ωB97M-V/SMD//B3LYP-D4 gives H3O⁺-assisted hydrolysis of Sn(OH)2F–OSn(OH)3 (a cluster mimicking SnO2) at the Sn–O bond in water (3 further explicit waters, etchant at 1 mol/L, hydrolysis) (remark: this method missed its lab check; the change with temperature is unreliable; the metal has fewer neighbors than in many solids, so may react far more easily than its film; the metal may hold too few waters; ωB97M-V's barriers on metals are below measured ones; forms with a further bridge, which can be much lower, were left out) a free energy of activation ΔG_act (80 °C, max. rise from reactants or any prior minimum) of 46.2 kJ mol⁻¹, a base-10 logarithm of the per-bond Eyring rate in s⁻¹ at 80 °C and an etchant concentration of 1 mol L⁻¹ of 6.0, a free energy of activation ΔG_act (160 °C, max. rise from reactants or any prior minimum) of 47.3 kJ mol⁻¹ and a base-10 logarithm of the per-bond Eyring rate in s⁻¹ at 160 °C and an etchant concentration of 1 mol L⁻¹ of 7.3.
ωB97M-V/SMD//B3LYP-D4 predicts that the H3O⁺-promoted hydrolysis of the Si–N bond of the Si3N4 model cluster Si(OH)2F-NHSiH3 in water (3 further explicit waters, etchant at 1 mol/L, associative path) (remark: this method missed its lab check; the change with temperature is unreliable; ωB97M-V's Si-N barriers are far below those from measured etch rates) has a free energy of activation ΔG_act (80 °C, max. rise from reactants or any prior minimum) of 57.9 kJ mol⁻¹, a base-10 logarithm of the per-bond Eyring rate in s⁻¹ at 80 °C and an etchant concentration of 1 mol L⁻¹ of 4.3, a free energy of activation ΔG_act (160 °C, max. rise from reactants or any prior minimum) of 74.0 kJ mol⁻¹ and a base-10 logarithm of the per-bond Eyring rate in s⁻¹ at 160 °C and an etchant concentration of 1 mol L⁻¹ of 4.0.
ωB97M-V/SMD//B3LYP-D4 predicts that the aqueous cleavage of the Ta-O bond of TaO(OH)2-OTaO(OH)2 (a cluster model of Ta2O5) by HBr (3 further explicit waters, etchant at 1 mol/L, its parts already together, a path on which the metal first binds the new group) (remark: this method missed its lab check; the change with temperature is unreliable; the metal has fewer neighbors than in many solids, so may react far more easily than its film; the metal may hold too few waters; ωB97M-V's barriers on metals are below measured ones; forms with a further bridge, which can be much lower, were left out) has an overall free-energy barrier ΔG‡ (80 °C, largest climb from the reactants or any earlier minimum, even an off-pathway one) of 62.2 kJ mol⁻¹ and a log10 of the pseudo-first-order Eyring rate constant per bond in s⁻¹ at 80 °C and 1 mol/L preassociated etchant of 3.7.
ωB97M-V/SMD//B3LYP-D4 predicts that the aqueous oxidation of the Si-Si bond of Si(BH3⁻)(SiH3)(OH)-SiH3 (a cluster model of silicon with boron) by H2O2 (3 further explicit waters, etchant at 1 mol/L, one-step oxidation) (remark: this method missed its lab check; the change with temperature is unreliable) has a free energy of activation ΔG_act (80 °C, max. rise from reactants or any prior minimum) of 140.2 kJ mol⁻¹ and a base-10 logarithm of the per-bond Eyring rate in s⁻¹ at 80 °C and an etchant concentration of 1 mol L⁻¹ of -7.9.
ωB97M-V/SMD//B3LYP-D4 predicts that the aqueous cleavage of the Ge-Si bond of Ge(SiH3)(OH)2-SiH3 (a cluster model of SiGe) by HF with HCl (3 further explicit waters, etchant at 1 mol/L, its parts already together, associative path) (remark: this method missed its lab check; the change with temperature is unreliable; ωB97M-V's barriers for Ge and SiGe are far above those from measured etch rates) has a free energy of activation ΔG_act (80 °C, max. rise from reactants or any prior minimum) of 160.1 kJ mol⁻¹ and a log10 of the pseudo-first-order Eyring rate constant per bond in s⁻¹ at 80 °C and 1 mol/L preassociated etchant of -10.8.
ωB97M-V/SMD//B3LYP-D4 gives H3O⁺-assisted hydrolysis of Ga(OH)2(H2O)–AsH2 (a cluster mimicking GaAs) at the Ga–As bond in water (2 further explicit waters, etchant at 1 mol/L, hydrolysis) (remark: this method missed its lab check; the change with temperature is unreliable; the metal has fewer neighbors than in many solids, so may react far more easily than its film; the metal may hold too few waters; ωB97M-V's barriers on metals are below measured ones) a free energy of activation ΔG_act (80 °C, max. rise from reactants or any prior minimum) of 73.1 kJ mol⁻¹, a base-10 logarithm of the per-bond Eyring rate in s⁻¹ at 80 °C and an etchant concentration of 1 mol L⁻¹ of 2.1, a free energy of activation ΔG_act (160 °C, max. rise from reactants or any prior minimum) of 76.8 kJ mol⁻¹ and a base-10 logarithm of the per-bond Eyring rate in s⁻¹ at 160 °C and an etchant concentration of 1 mol L⁻¹ of 3.7.
ωB97M-V/SMD//B3LYP-D4 gives Si–C bond cleavage in the SiC or SiCO cluster model Si(OH)3-CH2SiH3 by HF2⁻ in aqueous solution (3 further explicit waters, etchant at 1 mol/L, associative path) (remark: this method missed its lab check; the change with temperature is unreliable) a free energy of activation ΔG_act (80 °C, max. rise from reactants or any prior minimum) of 153.9 kJ mol⁻¹ and a base-10 logarithm of the per-bond Eyring rate in s⁻¹ at 80 °C and an etchant concentration of 1 mol L⁻¹ of -9.9.
ωB97M-V/SMD//B3LYP-D4 predicts that the aqueous cleavage of the Si-N bond of Si(NHSiH3)2(OH)-NHSiH3 (a cluster model of silicon nitride) by water (helped by F⁻) (3 further explicit waters, etchant at 1 mol/L, associative path) (remark: this method missed its lab check; the change with temperature is unreliable; ωB97M-V's Si-N barriers are far below those from measured etch rates) has a free energy of activation ΔG_act (80 °C, max. rise from reactants or any prior minimum) of 102.9 kJ mol⁻¹ and a base-10 logarithm of the per-bond Eyring rate in s⁻¹ at 80 °C and an etchant concentration of 1 mol L⁻¹ of -2.4.
ωB97M-V/SMD//B3LYP-D4 gives the aqueous cleavage of the Si-N bond of Si(OH)3-NH2 (a cluster model of silicon nitride) by NH2O⁻ (3 further explicit waters, etchant at 1 mol/L, associative path) (remark: this method missed its lab check; the change with temperature is unreliable; ωB97M-V's Si-N barriers are far below those from measured etch rates) a free energy of activation ΔG_act (80 °C, max. rise from reactants or any prior minimum) of 46.6 kJ mol⁻¹ and a base-10 logarithm of the per-bond Eyring rate in s⁻¹ at 80 °C and an etchant concentration of 1 mol L⁻¹ of 6.0.
ωB97M-V/SMD//B3LYP-D4 gives the aqueous cleavage of the Si-Cl bond of Si(OSiH3)(OH)2-Cl (a cluster model of SiO2 with leftover Cl) by water (3 further explicit waters, in pure water, direct path with no adduct) (remark: this method missed its lab check; the change with temperature is unreliable) a free energy of activation ΔG_act (80 °C, max. rise from reactants or any prior minimum) of 48.0 kJ mol⁻¹, a log10 of the per-bond transition state theory rate in s⁻¹ at 80 °C in pure H2O of 5.8, a free energy of activation ΔG_act (160 °C, max. rise from reactants or any prior minimum) of 60.3 kJ mol⁻¹ and a log10 of the per-bond transition state theory rate in s⁻¹ at 160 °C in pure H2O of 5.7.
ωB97M-V/SMD//B3LYP-D4 gives HF-mediated Si–N bond breaking with H3O⁺ participation in the Si(NHSiH3)(NH2)2-NH2 cluster model of SiN_x in aqueous media (3 further explicit waters, etchant at 1 mol/L, its parts already together, associative path) (remark: this method missed its lab check; the change with temperature is unreliable; ωB97M-V's Si-N barriers are far below those from measured etch rates) a free energy of activation ΔG_act (80 °C, max. rise from reactants or any prior minimum) of 30.4 kJ mol⁻¹ and a log10 of the pseudo-first-order Eyring rate constant per bond in s⁻¹ at 80 °C and 1 mol/L preassociated etchant of 8.4.
ωB97M-V/SMD//B3LYP-D4 predicts that the wet-etch step in which aqueous HF2⁻ cleaves GeH3-H at the Ge-H bond (3 further explicit waters, etchant at 1 mol/L, direct path with no adduct) (remark: this method missed its lab check; the change with temperature is unreliable; ωB97M-V's barriers for Ge and SiGe are far above those from measured etch rates) has a free energy of activation ΔG_act (80 °C, max. rise from reactants or any prior minimum) of 135.8 kJ mol⁻¹ and a base-10 logarithm of the per-bond Eyring rate in s⁻¹ at 80 °C and an etchant concentration of 1 mol L⁻¹ of -7.2.
ωB97M-V/SMD//B3LYP-D4 gives the HCl-assisted H2O2 oxidation of the Si-Si bond of the Si model cluster Si(OH)3-SiH3 in aqueous solution (3 further explicit waters, etchant at 1 mol/L, its parts already together, multistep oxidation) (remark: this method missed its lab check; the change with temperature is unreliable) a free energy of activation ΔG_act (80 °C, max. rise from reactants or any prior minimum) of 101.3 kJ mol⁻¹ and a log10 of the pseudo-first-order Eyring rate constant per bond in s⁻¹ at 80 °C and 1 mol/L preassociated etchant of -2.1.
ωB97M-V/SMD//B3LYP-D4 gives aqueous-phase silicon–nitrogen bond hydrolysis assisted by NH3 in silicon nitride modeled as the Si(NH2)3-N(SiH3)2 cluster (3 further explicit waters, etchant at 1 mol/L, associative path) (remark: this method missed its lab check; the change with temperature is unreliable; ωB97M-V's Si-N barriers are far below those from measured etch rates) a free energy of activation ΔG_act (80 °C, max. rise from reactants or any prior minimum) of 89.6 kJ mol⁻¹ and a base-10 logarithm of the per-bond Eyring rate in s⁻¹ at 80 °C and an etchant concentration of 1 mol L⁻¹ of -0.4.
ωB97M-V/SMD//B3LYP-D4 predicts that the aqueous-phase scission of the Si-O linkage by H3PO4 in the Si(CH3)(OH)2-OSiH3 cluster representing a low-κ SiCOH dielectric (3 further explicit waters, etchant at 1 mol/L, associative path) (remark: this method missed its lab check; the change with temperature is unreliable) has a free energy of activation ΔG_act (80 °C, max. rise from reactants or any prior minimum) of 97.0 kJ mol⁻¹, a base-10 logarithm of the per-bond Eyring rate in s⁻¹ at 80 °C and an etchant concentration of 1 mol L⁻¹ of -1.5, a free energy of activation ΔG_act (160 °C, max. rise from reactants or any prior minimum) of 114.1 kJ mol⁻¹ and a base-10 logarithm of the per-bond Eyring rate in s⁻¹ at 160 °C and an etchant concentration of 1 mol L⁻¹ of -0.8.
ωB97M-V/SMD//B3LYP-D4 gives the aqueous cleavage of the Ga-N bond of [Ga(OH)3-NH2]⁻ (a cluster model of GaN in an alkali) by water (3 further explicit waters, in pure water, hydrolysis) (remark: this method missed its lab check; the change with temperature is unreliable; the metal has fewer neighbors than in many solids, so may react far more easily than its film; the metal may hold too few waters; ωB97M-V's barriers on metals are below measured ones) a free energy of activation ΔG_act (80 °C, max. rise from reactants or any prior minimum) of 4.1 kJ mol⁻¹, a log10 of the per-bond transition state theory rate in s⁻¹ at 80 °C in pure H2O of 12.3, a free energy of activation ΔG_act (160 °C, max. rise from reactants or any prior minimum) of 2.9 kJ mol⁻¹ and a log10 of the per-bond transition state theory rate in s⁻¹ at 160 °C in pure H2O of 12.6.